TiNiAs in No. 62 by PBEsol+DMFT -> computed band gap 0.00 eV
LaScLu2S6 in Pmn21 by HSE06 (remark: doubtful: it includes the strain energy of another functional's geometry) -> mixing enthalpy with respect to Pnma LaLuS3 and Pnma ScLuS3 5.459 meV atom⁻¹
reidite (ZrSiO4) in I41/a, Fe substituting for Si, 1 in 8 by r2SCAN -> net spin magnetic moment per cell 4 μ_B, maximum site-projected spin moment 3.068 μ_B
ZrNbCAs in P-3m1, (11-20) surface, 5.0 Å film by PBEsol -> E_vac − EF 3.96 eV